First-principles data

Crystal  System  Functional  Remark  Isotropic ¹⁰⁵Pd hyperfine coupling a [MHz]  Axial ¹⁰⁵Pd hyperfine coupling b (A∥ = a + 2b) [MHz]
AlN  Pd on the Al site, charge -2, spin 1/2, about Cs symmetry, nucleus: Pd with 4 N at 2.15 to 2.31 Å, part of the defect and with the most spin  PBEsol on HSE06 geometries  transition-metal guests' couplings missed their lab check; the orbital term is left out, and may be large  40.3  -34.0